| compound | case | method | remark | vertical transition level relative to the a-ZrO₂ valence band maximum, q = 0 → +1 [eV] | structural relaxation energy after vertical charging, q = 0 to q = +1 [eV] | ΔQ between the relaxed geometries of charge states +1 and 0 [amu^½ Å] |
|---|---|---|---|---|---|---|
| interstitial H near the interface of amorphous ZrO2 on amorphous Al2O3 | 0.6 Å into the amorphous Al2O3 from interface 1, bonded to 1 O at charge +1, bonded to 2 Zr at charge -1 | HSE | one site in one model; one charge is only metastable; this method missed its lab check; includes rebonding | 1.08 | 4.31 | 3.5 |